Simulation summary

Compound; Symmetry; Case; Functional; Remark; Result
gas-phase dissociation Pt(CO)3(CNMe) → Pt(CO)3 + CNMe; -; CNMe: methyl isocyanide; r²SCAN-D4//ωB97X-D3(BJ); not checked against measurements; bond dissociation energy at 0 K 1.01 eV
AlN; -; Mg(Al)-H(i) pair, net magnetization 1 μB (q = +1), 0 μB (q = 0); DD-r²SCAN; such values missed their lab check; "vertical emission energy for radiative capture of an electron by the defect in charge state +1 5.11 eV; optical ionization energy (vertical) for hole detrapping from charge +1 1.54 eV"
Ta2AlC; P63/mmc; Cl interstitial migration; r²SCAN+rVV10 on rescaled r²SCAN geometries; not checked against measurements; "diffusion barrier in the (001) plane without zero-point correction 2.43 eV; Em in the (001) plane (incl. r2SCAN ZPE) 2.41 eV"
amorphous-phase HfO2; -; one triplet O2 molecule, lowest-energy site in one cell, centered 2.48 Å from the nearest atom of the pristine glass, shortest contact O–Hf 2.45 Å; r²SCAN on r²SCAN+rVV10 geometries; "not checked against measurements; a learned potential made the glass; the search can miss sites where the gas takes an electron or reacts"; ΔE_sol (free gas → dissolved state, negative if exothermic) 0.71 eV
In on Hf's site near the interface of amorphous HfO2 on amorphous In2O3; -; 1.3 Å into the amorphous HfO2 from interface 1, at a site bonded to 6 O; hybrid DFT (HSE06); "one site in one model; this method missed its lab check"; a_iso (17O, atom with the most spin, q = 0) -67.7 MHz
amorphous SiOCN with 11 at.% H (Si40O40N18C10H14 model); -; reaction Si-O + CH3OH → Si-OCH3 + H-O of one molecule with one Si-O bond, breaking one 1.63 Å bond, chosen for its low saddle-point energy, between an attacked Si with 4 O ligands and a leaving O linking 2 Si at an angle of 156°; transition-state theory on r²SCAN+rVV10; "not checked against measurements; the glass is a bond-switching model; no tunnelling or back reaction"; pre-exponential factor including the ZPE term at 900 °C (log10 of the value in s⁻¹) 11.4
SiO2 film on the Si(001) substrate; -; "Si dangling bond (backed by three Si, a centre of the Pb family) (charge -1; 0.8 Å into the Si from the interface; nearest its centre are Si at 0.0 Å, Si at 2.3 Å and Si at 2.4 Å) in a stack"; PBEsol on HSE06 geometries; "atoms' shifts narrowly missed their lab check; one small model of the interface"; "initial-state contribution to the defect-induced O 1s binding-energy shift of an atom 3.5 Å from the defect's center -0.58 eV; initial-state contribution to the defect-induced Si 2p binding-energy shift of an atom 3.7 Å from the defect's center -0.38 eV; change in Si 2p binding energy on introducing the defect (initial-state model, 2-atom average at 3.8 Å from the defect centre) -0.39 eV; initial-state contribution to the defect-induced Si 2p binding-energy shift of an atom 3.9 Å from the defect's center -0.36 eV; change in O 1s binding energy on introducing the defect (initial-state model, 2-atom average at 3.9 Å from the defect centre) -0.35 eV; change in O 1s binding energy on introducing the defect (initial-state model, 2-atom average at 4.0 Å from the defect centre) -0.34 eV"
1 ML H(fcc)/Ru(0001); -; "surface Ru atom (bonded to 3 H and 9 Ru, and to B of the adsorbate; 0.1 Å above the adsorbate-free surface's top heavy atom; one of 3 alike) beside intact adsorbed BH3, coverage = 0.99/nm2"; RPBE ΔSCF on r²SCAN+rVV10 geometries; "its lab check passed, but had no case like this; a bond of the surface opens"; "binding energy of the Ru 3d5/2 photoemission line (zero at the Fermi level, calibrated using one measured line) 280.07 eV; ruthenium 3d5/2 core-electron binding energy shift (ΔCEBE) from the same level in the substrate 0.08 eV"